tetragonal (P4mm) PbZr0.5Ti0.5O3(001) sandwiched between short-circuited Cr(001) electrodes, 16 cation planes thick, ending in (Zr,Ti)O2 below and PbO above, ordered alloy, bcc Cr strained to fit the film, abrupt single-domain model, polarized away from the top interface, at the interface that the polarization points away from by r2SCAN+rVV10 (remark: not checked against measurements) → density of atomic contacts across the interface between film-side O and electrode-side Cr 6.3 per nm², minimum O(film)–Cr(electrode) interatomic distance d_min 1.69 Å, avg. contact length, film O to electrode Cr 1.71 Å, density of atomic contacts across the interface between film-side Pb and electrode-side Cr 6.3 per nm², minimum Pb(film)–Cr(electrode) interatomic distance d_min 2.66 Å, avg. contact length, film Pb to electrode Cr 2.66 Å